1. Sn$_{2}$CuAg$_{5}$ in Pm, #6, biaxial ε$_{∥}$ = +1%, (001) plane: DFT (PBE) (remark: doubtful) mean in-plane stress, positive in tension 1.181 GPa
2. GeSi$_{5}$N$_{8}$ in Pm, #6, biaxial ε$_{∥}$ = +2.4%, (010) plane: DFT-LDA mean in-plane stress, positive in tension 12.37 GPa
3. Bi2Se in P-3m1, +3% biaxial strain in the (10-10) plane, other dimensions held: r2SCAN meta-GGA mean in-plane stress, positive in tension 1.731 GPa
4. In$_{2}$SeS in Pm, #6, biaxial ε$_{∥}$ = +2.4%, (001) plane: CHGNet 0.3.0+D3(BJ) (machine-learned potential) mean in-plane stress, positive in tension 0.846 GPa
5. Cu$_{3}$AgO$_{2}$ in Cmce, #64, biaxial ε$_{∥}$ = +2%, (001) plane: DFT-LDA (remark: doubtful) mean in-plane stress, positive in tension 1.087 GPa
6. Cr$_{4}$NiMgO$_{8}$ in F$\bar{4}$3m, #216, biaxial ε$_{∥}$ = +1.2%, (111) plane: DFT (PBEsol) mean in-plane stress, positive in tension 4.161 GPa
7. W3MoO12 in P4mm, +0.8% biaxial strain in the (001) plane: DFT (PBE) mean in-plane stress, positive in tension 3.299 GPa
8. Zn$_{3}$SeTe$_{2}$ in Cmc2$_{1}$, #36, biaxial ε$_{∥}$ = +4.5%, (001) plane: DFT (PBE) mean in-plane stress, positive in tension 3.839 GPa
9. NaK$_{2}$Cl$_{3}$ in P$\bar{3}$m1, #164, +2.4% biaxial strain parallel to (0001), zero out-of-plane strain: DFT (PBE) mean in-plane stress, positive in tension 0.904 GPa
10. AgLaSb$_{2}$ in P4/nmm, #129, biaxial ε$_{∥}$ = -2.4%, (100) plane: r2SCAN meta-GGA mean in-plane stress, positive in tension -2.966 GPa
11. Ga$_{3}$In$_{3}$N$_{4}$Sb$_{2}$ in Cm, #8, +3% biaxial strain parallel to (100), zero out-of-plane strain: DFT (PBEsol) mean in-plane stress, positive in tension 4.466 GPa
12. GaInAsSb in Pmm2, #25, biaxial ε$_{∥}$ = +1.5%, (001) plane: DFT (PBEsol) mean in-plane stress, positive in tension 1.065 GPa